DFT results

CaAgVO4 (Pnma) by r²SCAN → hole mass (along a) 1.2 m_e, hole mass (along c) 1.9 m_e, hole mass (along b) 5.3 m_e
Ac2O3 (P-3m1, No. 164) by r²SCAN → hole mass (in the ab plane) 2.3 m_e, hole mass (along c) 1.4 m_e
Rb3La2DySe6 (C2/m) by r²SCAN+rVV10 → hole mass (along a) 0.74 m_e, hole mass (along b) 0.74 m_e, hole mass (normal to the ab plane) 3.6 m_e
PdC4N2H6Br2 (P21/c, No. 14) by r²SCAN+rVV10 → hole mass (along b) 10 m_e, hole mass (at 16° from [10−1]) 14 m_e
Rb2CmF6 (P-62m) by r²SCAN → hole mass (in the ab plane) 34 m_e, hole mass (along c) 9.9 m_e
SeIBr (Cm, No. 8) by r²SCAN+rVV10 → hole mass (at 17° from the normal to the ab plane) 0.57 m_e, hole mass (along b) 1.1 m_e, hole mass (at 17° from a) 13 m_e
MnK3O4 (I-42m, No. 121) by r²SCAN+U → hole mass (in the ab plane) 4.0 m_e
roubaultite (Cu2U3O8(CO3)2(OH)2·4H2O) by r²SCAN+rVV10 → hole mass (at 2° from [1−1−1]) 4.9 m_e, hole mass (at 28° from [111]) 12 m_e
Sn3B3O7F (Pna21, No. 33) by r²SCAN → hole mass (along b) 2.1 m_e, hole mass (along c) 2.3 m_e, hole mass (along a) 4.2 m_e
TaCr3Cu2S8 (Pmna, No. 53) by r²SCAN → hole mass (along b) 0.32 m_e, hole mass (along c) 1.1 m_e, hole mass (along a) 1.6 m_e
BeIrKH6 (P312, No. 149) by r²SCAN → hole mass (in the ab plane) 1.1 m_e, hole mass (along c) 4.4 m_e
RbLiV2O6 (C2/c) by r²SCAN → hole mass (at 18° from a) 7.2 m_e, hole mass (along b) 11 m_e, hole mass (at 18° from the normal to the ab plane) 11 m_e